First-principles data

Compound & Symmetry & System & Method & Relative total energy (R-3m phase taken as zero) [meV atom⁻¹] \\
\hline
NaN$_{3}$ & R-3m, rhombohedral & initialized in the R3m phase & WC & 0.00 \\